Computed values

Crystal & System & Theory & Remark & Thermodynamic charge transition level ε(+1/-1) referenced to the In$_{0.5}$Ga$_{0.5}$As valence band maximum [eV] & Thermodynamic charge transition level ε(0/-1) referenced to the In$_{0.5}$Ga$_{0.5}$As valence band maximum [eV] \\
\hline
a Ga dangling bond (backed by two As and one O) near the interface of Al2O3 on cation-terminated In0.5Ga0.5As(001) & 0.3 Å into the In0.5Ga0.5As from interface 2, the lower cation-terminated (001) face of In0.5Ga0.5As against Al2O3 & DFT-r2SCAN & one site in one model; one charge is only metastable; its depth differs with its charge; the same calculation in HSE06 failed its lab check on Si and SiC & 0.78 & 0.69 \\